DFT results

We ran RPBE//rev-vdW-DF2 on WO(OH)Cl2* dissociation to WO2Cl2* + H* at the (110) surface of tungsten and found that its forward barrier Ea,fwd, referenced to the adsorbed reactant is 0.81 eV.
We ran DD-RSH-CAM on silicon-site silver in 3C-SiC (F-43m) (remark: a charge may not be stable; a further charge may be stable) and found that its maximum stable charge state, q_max is 1 e and its lowest stable defect charge state is -2 e.
We ran PBEsol ΔSCF on r2SCAN geometries on a substitutional germanium impurity next to a substitutional oxygen impurity in cubic diamond (C) (charge -2, atom: O with 1 C at 1.26 Å and 1 Ge at 1.70 Å, part of the defect) (remark: such values missed their lab check) and found that its O 1s core-level shift with respect to the oxygen interstitial in the 0 charge state is -4.04 eV.
We ran rev-vdW-DF2 on the elementary step CH3C(O)NCH* + O* → CH3C(O)NC* + OH* on Ru(0001) (remark: not checked against measurements) and found that its energy change of the surface reaction, each species adsorbed on its own is 0.46 eV.
When an interstitial O2 molecule in a-InGaO with In:Ga = 3:1 (at a site beside a void where it rests at charge 0 as a triplet O2 molecule, with O bonded to In at 2.64 Å, and O bonded to In at 2.51 Å, In at 2.51 Å) is calculated with DD-PBE0 (remark: a learned potential made the glass; not checked against measurements, and a related check on crystals missed; one site in one model; includes a lasting rearrangement of the glass), the effective Hubbard correlation energy U of the defect is 1.04 eV.
We ran detailed balance with unit sticking on r2SCAN+rVV10//rev-vdW-DF2 on the surface ring cyclo[C(CH2CH3)CH2CH2CH2CH] on Si-terminated IrSi(011) (in the setting with b < a < c) (remark: the same calculation in rev-vdW-DF2 missed its lab check on binding energies) and found that its log10(kd/s⁻¹) for desorption at 200 °C is 3.7, its log10(kd/s⁻¹) for desorption at 300 °C is 6.2 and its log10(kd/s⁻¹) for desorption at 400 °C is 8.0.
When the reaction Sn* + F* + SiI4(g) → SnI* + SiFI3(g) at a top Sn atom (originally bonded to 6 F) on SnF4 surface with (001) orientation (surface unit cell of 1.65 nm²) is calculated with r2SCAN+rVV10 (remark: not checked against measurements), the ligand uptake energy (negative = exothermic) is -1.20 eV.
When vacancy-compensated Sc-doped HfO2 (monoclinic, P21/c) with 12.5% Sc on cation sites and 3.12% vacancies on O sites (epitaxially strained to the (111) plane of the polar phase at +2% biaxial strain, in its own lowest-energy orientation, single Hf28Sc4O62 SQS) is calculated with GGA-PBEsol (remark: not checked against measurements), the minimum pseudocubic lattice parameter is 4.942 Å, the middle pseudocubic lattice parameter is 5.094 Å and the long-axis lattice parameter of the pseudocubic cell is 5.297 Å.
We ran RPBE on L12 VRh3 (remark: not checked against measurements) and found that its Sharvin conductance per unit area through the (001) plane is 0.835 ×10¹⁵ S/m², its Sharvin conductance per unit area through the (110) plane is 0.781 ×10¹⁵ S/m², its Sharvin conductance per unit area through the (111) plane is 0.797 ×10¹⁵ S/m² and its ballistic conductance per area, mean over all planes is 0.803 ×10¹⁵ S/m².
We ran scalar-relativistic Hartree-Fock on the fluorine–neon neutral-atom pair in isolation (pair energy minus the sum of the isolated-atom energies, lowest state found) (remark: not checked against measurements) and found that its two-body interaction energy at 0.3 Å separation is 961.6 eV, its two-body interaction energy at 0.35 Å separation is 663.8 eV, its two-body interaction energy at 0.4 Å separation is 467.5 eV, its two-body interaction energy at 0.45 Å separation is 334.2 eV, its two-body interaction energy at 0.5 Å separation is 241.2 eV and its two-body interaction energy at 0.6 Å separation is 130.2 eV.
We ran LDA on r2SCAN+rVV10 geometries on a freestanding HfO2 membrane with (011) faces and 12 cation layers, derived from the antipolar orthorhombic Pbca polymorph (indices defined for lattice constants 10.0, 5.2, 5.0 Å, nothing adsorbed) (remark: not checked against measurements) and found that its γ_surf (mean of both faces) is 2.07 J/m², its E − E(bulk monoclinic P21/c) is 418.5 meV per cation, its E(parent bulk) − E(monoclinic P21/c bulk) is 28.9 meV per cation and its vacuum-level difference ΔE_vac between the two sides (absolute value) is 0.00 eV.
We ran PBE0-D3(BJ) on the gas-phase reaction GaH2(NHtBu) → GaH + tBuNH2 and found that its magnitude of the imaginary vibrational frequency at the first-order saddle point is 1407 cm^-1, its dTS(Ga-H), breaking bond is 1.653 Å, its dTS(Ga-N), breaking bond is 1.993 Å and its N···H separation in the TS structure for the nascent bond is 1.518 Å.
We ran PBEsol on HSE06 geometries on silicon-site aluminum next to oxygen-site nitrogen in low quartz (SiO2) (charge +1, spin 1/2, about C1 symmetry, nucleus: N with 1 O at 1.34 Å, 1 Si at 1.82 Å and 1 Al at 1.92 Å, part of the defect and with the most spin) and found that its a_iso(¹⁴N) is 21.8 MHz, its nitrogen-14 anisotropic hyperfine parameter (A∥ − a)/2 is 31.7 MHz and its Voronoi atomic spin population ρ is 0.607 electrons.
We ran PBEsol (partly with r2SCAN force constants) + T-matrix and Boltzmann transport on Cu on Al's site in α-Al2O3 (R-3c) (neutral, 2 unpaired electrons, 1e20 defects/cm³, 300 K, relaxation-time approximation) (remark: the same calculation in r2SCAN missed its lab check; leaves out scattering by the defect's spin or reorientation) and found that its frequency at which the cumulative κL reaches 50% of its total is 4.4 THz and its phonon MFP at 50% thermal conductivity accumulation is 51 nm.
We ran RPBE//r2SCAN+rVV10 on the reaction H(g) → H(surface) on H/ML-MoS2 at 11.5 H per nm² (surface unit cell of 1.40 nm²) (remark: not checked against measurements; a rebuilt layer, which a real surface needn't reach) and found that its average reaction energy from zero to this coverage is -1.32 eV.
When the reaction MoCl4* → MoCl3* + Cl* (further dissociation; following MoCl5 → MoCl4* + Cl*; the grafted Mo is bonded to four Mo of the surface) on clean (110) surface of Mo (surface cell area 1.12 nm²) is calculated with r2SCAN+rVV10, the zero-point energy difference between transition state and initial state is -0.01 eV.
We ran r²SCAN on an extra Co atom in borosilicate glass with four B to 15 Si (charge 0, mean over cells' lowest sites) (remark: the glass is a bond-switching model) and found that its QTAIM charge of Co is 0.72 e and its total spin moment of the cell is 2 μB.
When polar orthorhombic (Pca21) Hf0.5Zr0.5O2 with Gd on 6.25% of the cation sites and compensating vacancies on 1.56% of the O sites ((001) film at -1% biaxial strain, one quasi-random Hf15Zr15Gd2O63 cell, uniform polarization reversal through the tetragonal structure) is calculated with GGA-PBEsol (remark: the same calculation in r2SCAN+rVV10 missed its lab check; real films switch at far lower fields), the forward intrinsic coercive field (maximum-slope estimate from the switching path) is 10.4 MV/cm and the Ec (intrinsic, max. path slope, backward) is 6.4 MV/cm.
We ran optB86b-vdW on r2SCAN geometries on vacancy-mediated copper diffusion in N1 Nb2 (P-31m) (Nb-site substitutional–vacancy pair, vacancy also on the Nb site) (remark: not checked against measurements; activation energies built on it missed their lab check) and found that its in-plane migration barrier, (001) plane is 2.75 eV, its upper bound on the barrier to 3D long-range migration, Em is 3.00 eV and its E_saddle,max (solute hops) − E_min (solute–vacancy pair) is 2.75 eV.
When Cd-doped polar orthorhombic HfO2 (Pca2₁) with Cd on 9.38% of cation sites and charge-compensating vacancies on 4.69% of O sites (cell and ions relaxed to zero stress, single Hf29Cd3O61 SQS cell, single-domain state, 1 along the long axis, 3 along P measured from the fluorite phase) is calculated with r2SCAN+rVV10 (remark: not checked against measurements), the piezoelectric constant e33 is -1.14 C m⁻², the piezoelectric constant e31 is -0.02 C m⁻², the piezoelectric constant e32 is -1.51 C m⁻², the piezoelectric constant e15 is 0.52 C m⁻² and the piezoelectric constant e24 is 0.70 C m⁻².
We ran r²SCAN on an O atom (bonded to 2 Ga and 1 Zn; 2.50 Å from the defect) at interstitial H (charge -1; as a hydroxyl; nearest metals Zn at 2.5 Å, In at 2.5 Å, In at 2.7 Å, Zn at 2.7 Å and Zn at 2.8 Å) in amorphous InGaZnO4 generated with a cooling rate of 270 K/ps (remark: such values missed their lab check; a learned potential made the glass; the structure isn't a minimum in HSE06; it may ionize in a larger cell; metals trap two of the electrons, and in HSE06 such forms are almost never as stable as charge +1; includes a lasting rearrangement of the glass) and found that its C_Q (e²qQ/h) of ¹⁷O is 5.13 MHz and its asymmetry parameter η of the electric field gradient tensor is 0.30.
When o-Hf0.5Zr0.5O2 (Pca2₁, polar) with 3.12% of O sites vacant and uncompensated (unstressed, one Hf16Zr16O62 SQS, uniform polarization inversion, SA-type oxygen displacement across the cation planes, Pbcm structure on the path) is calculated with r²SCAN (remark: not checked against measurements), the ferroelectric switching barrier is 143.7 meV per formula unit, the relative energy of the reversed state (initial state = 0, dopants not redistributed) is 0.7 meV per formula unit and the spontaneous polarization Ps (half the switched charge along c) is 67.0 μC cm⁻².
When a Se atom (bonded to 2 Ni and 2 Al of the surface) of reacted H2Se (split into Se (on Al and Ni) and 2 × H (on Ni)) on NiAl(110) (clean surface) (θ = 1.08 nm⁻²) is calculated with RPBE ΔSCF on r2SCAN+rVV10 geometries (remark: not checked against measurements; other products may be lower), the ΔBE(Se 3d5/2) vs. Se bonded to 2 H in gas-phase H2Se, after adding the work function Φ of the adsorbate-free surface is -3.72 eV.
When the reaction PH3(g) → PH2* + H* (dissociative adsorption) at the two atoms of one dimer (bare Si and bare Si) on clean Si(001) 2×1 surface, four-dimer cell (surface cell area 1.18 nm²) is calculated with transition-state theory on HSE06-D3(BJ)//r2SCAN+rVV10 (remark: r2SCAN+rVV10 missed its lab check on barriers), the log₁₀ of the first-order rate constant for reaction from the adsorbed state, in s⁻¹, at 400 °C is 7.2, the log₁₀ of the first-order rate constant for reaction from the adsorbed state, in s⁻¹, at 600 °C is 8.5, the log₁₀ of the first-order rate constant for reaction from the adsorbed state, in s⁻¹, at 800 °C is 9.2 and the log₁₀ of the first-order rate constant for reaction from the adsorbed state, in s⁻¹, at 1000 °C is 9.8.
When a free-standing 0.81 nm diameter [2-1-10] nanowire of Os (P63/mmc) (10 atoms per repeat, 300 K, current along the wire) is calculated with PBEsol + non-self-consistent spin-orbit coupling on rescaled r2SCAN geometries (remark: not checked against measurements; functionals differ widely on its moments; its moments gain little, and may vanish with more k-points), the ballistic conductance is 8.46 G₀, the Sharvin conductance per unit area is 1.29 ×10¹⁵ S/m², the bulk-normalized ballistic conductance per area is 1.14 and the conductivity normalised by its bulk value at the same constant τ is 0.608.
We ran HISS + transition-state theory with r2SCAN prefactors on an O vacancy in amorphous Ga-Zn oxide (Ga:Zn = 1:5) (mean over samples) (remark: a learned potential made the glass; not checked against measurements) and found that its log10 D (cm²/s) at 100 °C, q = +2 is -23.1, its log10 D (cm²/s) at 200 °C, q = +2 is -18.5, its log10 D (cm²/s) at 300 °C, q = +2 is -15.5 and its log10 D (cm²/s) at 400 °C, q = +2 is -13.4.
When aqueous [PH(O)(OH)-OPH(O)2]⁻ (prior to attack on the bond marked by the dash) is calculated with ωB97M-V/SMD//B3LYP-D4, the Wiberg bond index of the P–O bond to the leaving group is 0.74, the net atomic charge of the phosphorus centre from intrinsic atomic orbitals is 1.99 e, the IAO charge on the leaving O is -0.96 e, the highest occupied orbital eigenvalue εH is -10.783 eV and the orbital energy of the possibly diffuse LUMO is 1.188 eV.
When H on As's site in zinc-blende InAs (F-43m) (charge +2, H relaxed off the site, like an interstitial beside a vacancy) is calculated with r²SCAN (remark: the host's gap nearly or wholly closes in this functional), the k_stretch(H–In) for the 2 nearest In neighbouring H or its starting site is 0.4 eV/Å² and the H–In bond-stretching force constant (3rd to 4th closest In atoms among the neighbours of H and of its original site) is -0.1 eV/Å².
We ran HSE on Y,Sc-codoped polar orthorhombic (Pca2_1) ZrO2 with Y on 3.12% and Sc on 3.12% of the cation sites and compensating vacancies on 1.56% of the O sites (cell and ions relaxed to zero stress, single Zr30YScO63 SQS cell, single-domain state, 1 along the long axis, 3 along P measured from the fluorite phase) (remark: not checked against measurements) and found that its d33 is -1.3 pm/V, its d31 is -3.6 pm/V, its d32 is -2.3 pm/V, its d15 is -3.5 pm/V, its d24 is 7.7 pm/V and its clamped-film piezoelectric coefficient d33,f along c is -3.04 pm/V.
When the gas-phase dissociative ionization e⁻ + IrMe(CO) → Ir(CO)⁺ + CH3 + 2 e⁻ is calculated with CCSD(T)//ωB97X-D3(BJ) (remark: not checked against measurements; includes a large, rough spin-orbit shift), the 0 K thermochemical threshold energy is 11.08 eV.
When an O atom (bonded to 4 In; 3.40 Å from the defect) at an O vacancy (charge 0; the missing O was bonded to 3 In; nearest metals In at 1.8 Å, In at 1.8 Å, In at 2.5 Å, In at 3.4 Å and In at 3.7 Å) in a-In2O3 is calculated with r²SCAN (remark: not checked against measurements; a learned potential made the glass; with the core hole its sign may differ), the initial-state O 1s core-level shift (CLS) from the mean O binding energy in the defect-free film is 0.09 eV and the O 1s binding energy shift in the initial-state approximation, relative to the same atom without the defect is -0.22 eV.
When Al (Fm-3m) (in hydrostatic tension) is calculated with r²SCAN, the 3B (3 × bulk modulus) is 280 GPa.